Calculated properties

bare copper(111) versus amorphous Ta$_{2}$O$_{5}$, OH coverage 4.7 nm⁻², initial uptake of tetraisopropoxohafnium with no inhibitor, partial pressure of the precursor: 10 Pa by transition-state theory on optB88-vdW//r2SCAN+rVV10 (no better than guessing on published processes) (remark: r2SCAN+rVV10 missed its lab check on sticking probabilities; first steps on ideal surfaces, not a film's selectivity; one patch of a glass that a learned potential made; the slab has a lower form; this approach missed its lab check on selectivity; uptake on Cu(111) may be too high; uptake on Ta2O5 may be too high) → log10 of the uptake rate on Cu(111) over that on Ta2O5 (250 °C) -0.1, log10 of the uptake rate on Cu(111) over that on Ta2O5 (350 °C) -0.8